First-principles data

Task: estimate the mBEEF result for lead monosulfide (PbS) (Cmcm, No. 63) (under 8 GPa pressure).
Answer: onset of strong absorption (10 per μm) 1.877 eV, reflectance at 589 nm 47.35 %, refractive index at 589 nm 5.195, extinction coefficient at 589 nm 1.044, refractive index at 193 nm 1.205 and extinction coefficient at 193 nm 2.152
When PbS (Fm-3m) at ambient pressure is measured, the refractive index is 3.9 (at 589 nm).

Task: estimate the r2SCAN result for V6WPd (Cmmm).
Answer: density of states within about 0.4 eV of the Fermi level 0.856 states/eV per atom and energy relative to the I4/mmm order -29.18 meV/atom

Q: What does GW (G0W0 from HSE06) give for Cu$_4$La$_4$O$_4$SSe$_3$ (P4mm, No. 99) ([110] axis strained uniaxially by +0.8%)?
A: The theoretical smallest direct gap is 2.798 eV.

Task: estimate the WC result for TaMo$_2$TiS$_8$ (P-6m2, No. 187) ([1-100] axis strained uniaxially by +1.6%).
Answer: theoretical band gap 0.00 eV

Task: estimate the rev-vdW-DF2 result for Po$_3$AsP (P2/c, No. 13) (+0.75% (100) biaxial strain).
Answer: energy relative to the unstrained cell 0.743 meV/atom and mean in-plane stress, positive in tension 0.522 GPa

Q: What does r2SCAN give for Mo$_5$Nb (Cmmm, No. 65)?
A: The density is 9.917 g/cm³, the mean distance to the nearest neighbour is 2.737 Å, the lattice constant a is 4.492 Å, the lattice constant b is 9.533 Å, the lattice constant c is 4.479 Å and the mean distance from the Nb site to its 8 nearest neighbours is 2.758 Å.

Q: What does r2SCAN+SOC give for In$_2$Ru$_8$Sc$_5$Zr (P2/m, No. 10)?
A: The density of states within about 0.4 eV of the Fermi level is 0.749 states/eV per atom.

Q: What does MACE-MPA-0 (machine-learned potential) give for Al$_4$Fe$_5$Mn (P4/mmm, No. 123)?
A: The bulk modulus is 143 GPa.